With ωB97X-D3(BJ), we obtain for the gas-phase protolysis Sb(N(CH3)2)3 + HI → Sb(N(CH3)2)2I + HN(CH3)2 a r(Sb–I) for the bond formed in the first product of 2.73 angstrom, a Sb-I Mayer BO (bond formed, product 1) of 0.97, a Hirshfeld atomic charge of antimony in product 1 of 0.42 e, a r_H–N (new bond in product 2) of 1.01 angstrom and a MBO(H–N) for the new bond in the second product of 0.98.